Calculated properties

Q: What does PBEsol (partly with r2SCAN force constants) + T-matrix and Boltzmann transport give for the point defect Se_O in bixbyite diindium trioxide (Ia-3) (charge +4, Se relaxed off the site, like an interstitial beside a vacancy, no free-carrier scattering, 1e20 defects/cm³) (remark: the same calculation in r2SCAN missed its lab check on dopants that give free carriers)?
A: The mean phonon-defect scattering rate from the mass change alone (0.5 THz) is 0.0052 ns⁻¹, the mean phonon-defect scattering rate from the mass change alone (1 THz) is 0.085 ns⁻¹, the mean phonon-defect scattering rate from the mass change alone (1.5 THz) is 0.47 ns⁻¹, the mean phonon-defect scattering rate from the mass change alone (2 THz) is 1.8 ns⁻¹, the mean phonon-defect scattering rate from the mass change alone (3 THz) is 6.5 ns⁻¹ and the mean phonon-defect scattering rate from the mass change alone (4 THz) is 11 ns⁻¹.

Q: What does r2SCAN + T-matrix and Boltzmann transport give for the point defect W_C in cubic diamond (carbon) (charge -1, 1 unpaired electron, no free-carrier scattering, 1e20 defects/cm³) (remark: this method missed its lab check on dopants that give free carriers; leaves out scattering by the defect's spin or reorientation; rough, as its electronic state depends on the k-points; the force constants are rough)?
A: The mean phonon-defect scattering rate from the mass change alone (4 THz) is 26 ns⁻¹, the mean phonon-defect scattering rate from the mass change alone (6 THz) is 1400 ns⁻¹, the mean phonon-defect scattering rate from the mass change alone (8 THz) is 240 ns⁻¹, the mean phonon-defect scattering rate from the mass change alone (12 THz) is 75 ns⁻¹, the mean phonon-defect scattering rate from the mass change alone (16 THz) is 54 ns⁻¹ and the mean phonon-defect scattering rate from the mass change alone (24 THz) is 76 ns⁻¹.